At the DFT-LDA level, CoRu (Pm) (remark: doubtful: it includes the strain energy of another functional's geometry) shows an E_f of 0.16 eV/atom.
At the WC level, an atomically thin sheet of ordered GeS0.5Se0.5 (both in-plane lattice constants changed by +1.2%) shows a calculated band-gap energy of 1.41 eV.
According to DFT (PBE), cubic TaSrO3 (remark: doubtful) has a density of states within about 0.2 eV of the Fermi energy of 0.228 states/eV per atom.
At the optB88-vdW level, Ni2Co4Fe3Si3 (P-3m1) (+2% equibiaxial strain in (0001)) shows a calculated band-gap energy of 0.00 eV.
According to DFT (PBE), Mg2Zn2SeTe3 (Pmm2) (remark: without LO-TO splitting) has a maximum zone-center phonon frequency (no LO-TO splitting) of 277 1/cm.
According to r2SCAN meta-GGA, Ti2ZrBa3O9 (Pmm2) (+2.4% equibiaxial strain in (001)) has a unit cell dimension a of 4.175 Å, a b-axis length of 12.39 Å, a length of lattice vector c of 4.081 Å, a crystal density of 5.843 g cm⁻³, a mean nearest-neighbour distance of 2.142 Å and a shortest Zr–neighbor distance in the first coordination shell of 2.034 Å.
According to DFT (PBE), RuCaPbO4 (I4mm) has a density of states within about 0.2 eV of the Fermi energy of 0.463 states/eV per atom.
At the r2SCAN meta-GGA level, Sn2InAu2Ag3 (Pm) (ε_[001] = -1.6%, uniaxial) shows a volume per atom of 20.7 Å³ per atom.
At the revPBE level, PtNiSi (F-43m) (at 20 GPa) shows a volume per atom of 13.6 Å³ per atom.
At the GW (G0W0@PBE) level, MoSeTe (P6_3mc) (+1% biaxial strain in (0001), no Poisson relaxation) shows a calculated Eg^dir of 1.548 eV.
According to SCAN, VTa2C3 (C2/c) (remark: doubtful: it includes the strain energy of another functional's geometry) has an energy difference ΔE with respect to the Immm ordered configuration of -1.856 meV atom⁻¹.
At the rSCAN level, AuGaNCl (R3m) (remark: doubtful: it includes the strain energy of another functional's geometry) shows an E_f of 0.01 eV/atom.